{"formula": "Cd3TeSSe", "sg": "Cm, monoclinic", "xc": "SCAN", "remark": "doubtful: it includes the strain energy of another functional's geometry", "formation energy [eV/atom]": -0.63}
{"formula": "(010) ordered LiCl0.75Br0.25 surface", "sg": "C2/m, monoclinic", "case": "film thickness 7.3 Å", "xc": "PET-OMat-S (machine-learned potential)", "surface energy [J/m2]": 0.24}
{"formula": "marcasite-type ruthenium diantimonide", "sg": "Pnnm, orthorhombic", "case": "Sn incorporated on the Sb sublattice (Sn_Sb), dopant: Sn, 25%", "xc": "PBE", "lattice constant a [Å]": 6.124, "lattice constant b [Å]": 6.712, "lattice constant c [Å]": 3.214, "mean distance from the doped site to its 6 nearest neighbours [Å]": 2.925, "change in volume per atom [%]": 1.004}
{"formula": "(110) ordered Hf0.5Zr0.5N surface", "sg": "P4/mmm, tetragonal", "case": "film thickness 6.9 Å", "xc": "PBEsol", "work function [eV]": 2.34}
{"formula": "ZnAlInSe4", "sg": "I-4", "case": "neutral Al-on-In antisite, 35-atom cell, from the pure elements", "xc": "PBEsol", "remark": "doubtful: it includes the strain energy of another functional's geometry", "formation energy [eV]": -0.67}
{"formula": "indium gallium oxide (InGaO3)", "sg": "R3c, rhombohedral", "case": "Cd incorporated on the In sublattice (Cd_In), dopant: Cd, 25%", "xc": "revPBE+D3(BJ)", "net spin moment of the cell [μB]": 1, "largest spin moment on one atom [μB]": 0.139}
{"formula": "gallium aluminum indium nitride (Ga3Al2InN6)", "sg": "P31m, trigonal", "xc": "PBEsol", "static dielectric constant": 10.4}
{"formula": "Sc3Ga2N5", "sg": "I4/mmm", "case": "(110) surface, 8.8 Å film", "xc": "PBEsol", "electron affinity [eV]": 3.21}